Simulation summary

[r2SCAN] Cd2TiSnO6 in P21/c, (11-2) surface: surface energy per unit area = 1.2 J m⁻²
[r2SCAN] Ti2TlC in P63/mmc, (10-12) surface: surface energy per unit area = 1.9 J m⁻²
[r2SCAN] Ba4 O12 Ta3 Ti1 in P4/mmm, No. 123, (1 0 1) face: surface energy per unit area = 1.3 J m⁻²
[r2SCAN] K2NiF4-type Sr₂RuO₄, (0 0 1) face: surface energy per unit area = 0.8 J m⁻²